Calculated properties

r2SCAN+rVV10 predicts that ordered In$_{0.25}$Ga$_{0.75}$Se in P6$_3$mc has a net moment of 0.00 μB/atom.
G0W0 from r2SCAN gives ZrMoAl in Imma (start: r²SCAN) a lifetime of electrons at 2 eV by G0W0 of 5.6 fs, an inelastic mean free path of electrons at 2 eV by G0W0 of 2.09 nm, a lifetime of holes at 2 eV by G0W0 of 4.2 fs, an inelastic mean free path of holes at 2 eV by G0W0 of 1.1 nm and an inelastic mean free path of electrons at 5 eV by G0W0 of 0.5 nm.
Boltzmann equation in PBEsol gives kesterite-type Cu$_2$ZnSnS$_4$ (temperature: 300, grain: 20) a mean lattice thermal conductivity at 300 K by the Boltzmann equation in PBEsol of 12.22 W/(m K), a lattice thermal conductivity in its worst direction at 300 K by the Boltzmann equation in PBEsol of 12.13 W/(m K), a ratio of the best direction's lattice thermal conductivity to the worst's at 300 K by the Boltzmann equation in PBEsol of 1.02, a mean width of the phonons, as a share of their frequency, at 300 K by the Boltzmann equation in PBEsol of 1.25 %, a share of the lattice thermal conductivity that is tunnelling between modes at 300 K by the Boltzmann equation in PBEsol of 0.99 % and a mean lattice thermal conductivity in grains of 20 nm at 300 K by the Boltzmann equation in PBEsol of 2.31 W/(m K). Experimentally, it has a thermal conductivity of 4.72 W/(m K) (300 K).
HSE06 hybrid DFT predicts that ScB$_3$O$_6$ in Ibam (temperature: 300) has a lattice thermal conductivity along c at 300 K by the Boltzmann equation in HSE06 of 9.38 W/(m K).
HSE06, of the electrons alone, at long wavelengths gives AsPO$_5$ in P2$_1$2$_1$2$_1$ a birefringence of 0.047 and a refractive index of 1.708.
r2SCAN meta-GGA predicts that Lu$_3$Au$_3$Sb$_4$ in I$\bar{4}$3d (temperature: 600, doping: 19) has a complexity factor with 10¹⁹ holes per cm³ at 600 K of 5.1, a peak power factor with holes at 600 K for 10 fs of 50.6 μW/(cm K²), a peak power factor with holes at 600 K for 10 fs along the best axis of 50.6 μW/(cm K²) and a ratio of the best axis's peak power factor with holes at 600 K to the worst axis's at that doping of 1.0.
r2SCAN meta-GGA gives LaMgCu$_2$ in P6$_3$/mmc a net moment of 0.00 μB/atom.
HSE06 hybrid DFT gives Bi2WO6 in Aea2 a net moment of 0.00 μB/atom.
r2SCAN+rVV10 gives ScMgIn in P6$_3$/mmc an energy of formation of -0.39 eV/atom.
HSE06+D3 gives CuCd2AlTe4 in I-42m a volume of 29.7 Å³/atom.
r2SCAN+rVV10 with independent particles and HSE06's gap, at long wavelengths gives BaZnPF in P4/nmm a long-wave birefringence by independent particles of 0.240 and a long-wave refractive index by independent particles of 2.57.
r2SCAN+rVV10 predicts that TlBSe3 in Cc has an energy of formation of -0.29 eV/atom.
r2SCAN, Reuss's bound at 300 K gives Ag$_2$BeGeO$_4$ in I$\bar{4}$ a Reuss bulk modulus at 300 K by r2SCAN of 122.1 GPa.
r2SCAN+rVV10 gives AuGeAs in C2 a net moment of 0.00 μB/atom.
r2SCAN meta-GGA predicts that Mn$_3$ZnC in Pm$\bar{3}$m has an energy of formation of -0.12 eV/atom.
Meep, on r2SCAN with the gap of HSE06 gives Mg$_2$ZnAs$_2$ in P3m1 an efficiency of a flat lens's zone at 633 nm of 33.2 %.